[DFT-LDA] TaAlSe₄ [P6̄m2]: density of states within about 0.2 eV of the Fermi level = 1.034 states/eV per atom